Computed values

## cubic Rb2Se, -2.25% biaxial strain in the (001) plane
WC results
remark: doubtful
hole effective mass (harmonic mean over directions): 2.233 m₀

## tetragonal PbZnS2 (P-4m2)
RPBE results
remark: doubtful
hole effective mass (harmonic mean over directions): 0.655 m₀